1. amorphous InGaZnO4 with 6.9 OH per nm², Zr atom (in C4H13N2OZr; bonded to O and 2 N, and to 2 O of the surface) of the adsorbed product of the step O-Zr(NMe2)3* + H2O → O-Zr(NMe2)2(OH)* + HNMe2 (earlier: Zr(NMe2)4 binds at O-H and loses NMe2 as HNMe2), coverage 0.86 per nm²: r2SCAN on r2SCAN+rVV10 geometries (remark: one small patch, and a learned potential made the glass; the surface is metastable, as it has a lower form; the product may have lower forms) net Bader charge of the zirconium atom in the ground state 2.52 e, QTAIM charge of Zr in the presence of the core hole, including the hole's charge 2.50 e, adsorbate Bader electron gain in the core-hole state (overstates charge transfer) 0.40
2. bare monoclinic ZrO2(001), surface Zr atom (bonded to 5 O, and to O of the adsorbate; 0.9 Å below the adsorbate-free surface's top heavy atom) beside reacted MeOH (split into CH3O (on Zr) and H (on O)), coverage 0.93 per nm²: r2SCAN on r2SCAN+rVV10 geometries (remark: the surface is metastable, as it has a lower form; other products may be lower) net Bader charge of the zirconium atom in the ground state 2.64 e, QTAIM charge of Zr in the presence of the core hole, including the hole's charge 2.68 e